Computed values

Task: estimate the rSCAN result for a 2D sheet of Sn2PbGe3Se6 (remark: doubtful: it includes the strain energy of another functional's geometry).
Answer: mixing enthalpy ΔH_mix with respect to SnGeSe2 and PbGeSe2 in the same 2D structure -0.769 meV/atom